DFT results

Task: estimate the HSE06 result for ZnMg5S2Te4 (P3m1, #156) (+1.2% isotropic strain within the (0001) plane) (remark: without LO-TO splitting).
Answer: ω_max(Γ) 371 cm^-1

Task: estimate the MACE-MPA-0+D3(BJ) (machine-learned potential) result for ZnNaP (P-6m2, #187) (remark: without LO-TO splitting).
Answer: ω_max(Γ) 329 cm^-1

Q: What does r2SCAN give for Al3B4N7 (R3m, #160) (remark: without LO-TO splitting)?
A: The ω_max(Γ) is 1242 cm^-1.

Task: estimate the r2SCAN result for BeO (P63/m, #176) (pressurized to 1.5 GPa) (remark: without LO-TO splitting).
Answer: ω_max(Γ) 1067 cm^-1
Measurements on BeO (bromellite, P63mc) at ambient pressure find a highest zone-centre phonon of 1097 cm⁻¹ (Raman).

Q: What does HSE06 give for Co3Ge (I4/mmm, #139) (remark: doubtful; without LO-TO splitting)?
A: The ω_max(Γ) is 373 cm^-1.

Task: estimate the PBEsol result for SnPbO3 (R-3, #148) (pressurized to 9 GPa) (remark: without LO-TO splitting).
Answer: ω_max(Γ) 630 cm^-1

Q: What does SevenNet-l3i5+D3(BJ) (machine-learned potential) give for SrSiSO6 (P312, #149) (remark: without LO-TO splitting)?
A: The ω_max(Γ) is 880 cm^-1.

Task: estimate the PBEsol result for AlAuZr4N2 (P-6m2, #187) (remark: without LO-TO splitting).
Answer: ω_max(Γ) 518 cm^-1

Task: estimate the HSE06 result for ZrSiGe2O8 (Immm) (at 5 GPa) (remark: without LO-TO splitting).
Answer: ω_max(Γ) 926 cm^-1

Q: What does r2SCAN give for InLuS2 (R3m, #160) (remark: without LO-TO splitting)?
A: The ω_max(Γ) is 282 cm^-1.

Task: estimate the HSE06 result for Pd2LaSi (R-3m, #166) (remark: without LO-TO splitting).
Answer: ω_max(Γ) 292 cm^-1

Task: estimate the HSE06 result for Mo3Cu2 (I4/mmm) (remark: without LO-TO splitting).
Answer: ω_max(Γ) 261 cm^-1

Task: estimate the MACE-MPA-0 (machine-learned potential) result for In2AgAuPd (P3m1, #156) (lattice parameters set to NiAuAgIn2 values) (remark: without LO-TO splitting).
Answer: ω_max(Γ) 183 cm^-1

Task: estimate the PET-MAD-S 1.6 (machine-learned potential) result for ZnBaO2 (P3121, #152) (remark: without LO-TO splitting).
Answer: ω_max(Γ) 636 cm^-1

Task: estimate the MACE-MPA-0 (machine-learned potential) result for Cu2RuW (I4/mmm, #139) (remark: without LO-TO splitting).
Answer: ω_max(Γ) 226 cm^-1

Task: estimate the PBEsol result for CoTiSi (P-62m, #189) (uniaxial strain ∥ [11-20]: +1.2%) (remark: without LO-TO splitting).
Answer: ω_max(Γ) 448 cm^-1

Q: What does PET-MAD-S 1.6 (machine-learned potential) give for W2NbSi6 (C222, #21) (remark: without LO-TO splitting)?
A: The ω_max(Γ) is 426 cm^-1.

Task: estimate the HSE06 result for Zn2Co3Ta (P4/mmm, #123) (remark: doubtful: the cell isn't fully relaxed; without LO-TO splitting).
Answer: ω_max(Γ) 269 cm^-1

Q: What does MACE-MPA-0 (machine-learned potential) give for CrRbF6 (R-3, #148) (remark: doubtful; without LO-TO splitting)?
A: The ω_max(Γ) is 570 cm^-1.

Task: estimate the PBEsol result for Ti2Se3 (R-3c) (+1% biaxial strain in the (0001) plane, other dimensions held) (remark: without LO-TO splitting).
Answer: ω_max(Γ) 304 cm^-1

Q: What does PBEsol give for CdZnS2 (R3m) (remark: without LO-TO splitting)?
A: The ω_max(Γ) is 325 cm^-1.

Task: estimate the PBEsol result for LuBaTe2 (P4/mmm, #123) (remark: without LO-TO splitting).
Answer: ω_max(Γ) 176 cm^-1

Task: estimate the PBEsol result for CuBa4LiC2O10 (I-42m, #121) (uniaxial strain ∥ [100]: +0.75%) (remark: without LO-TO splitting).
Answer: ω_max(Γ) 1441 cm^-1

Task: estimate the PET-MAD-S 1.6 (machine-learned potential) result for ZnHf5 (P-62m, #189) (remark: without LO-TO splitting).
Answer: ω_max(Γ) 148 cm^-1

Task: estimate the MACE-MPA-0 (machine-learned potential) result for Mg5O2Te3 (I-4m2) (remark: without LO-TO splitting).
Answer: ω_max(Γ) 477 cm^-1

Task: estimate the HSE06 result for BiPbAg (C2/m, #12) (remark: doubtful: the cells may differ in a second way, such as a distortion that only some of them made, so their differences needn't come from the stated change; without LO-TO splitting).
Answer: ω_max(Γ) 113 cm^-1

Q: What does r2SCAN give for SrCu2O2 (I41/amd) (+1% biaxial strain in the (001) plane) (remark: without LO-TO splitting)?
A: The ω_max(Γ) is 613 cm^-1.

Q: What does HSE06 give for SrMgInZn (R3m) (remark: without LO-TO splitting)?
A: The ω_max(Γ) is 248 cm^-1.

Task: estimate the PBEsol result for NbRb2CsSe3Te (Cm, #8) (+3% [010] uniaxial strain, lateral dimensions fixed) (remark: without LO-TO splitting).
Answer: ω_max(Γ) 316 cm^-1

Task: estimate the PET-OMat-S (machine-learned potential) result for IrPbAgH6 (P3m1, #156) (remark: without LO-TO splitting).
Answer: ω_max(Γ) 1996 cm^-1

Q: What does PBEsol give for K2TeS2 (Cmc21, #36) (lattice parameters set to Rb2TeS2 values) (remark: without LO-TO splitting)?
A: The ω_max(Γ) is 314 cm^-1.

Q: What does MACE-MPA-0 (machine-learned potential) give for ordered Ga0.75Al0.25As (Cm, #8) (lattice parameters set to Ga3AlP4 values) (remark: without LO-TO splitting)?
A: The ω_max(Γ) is 386 cm^-1.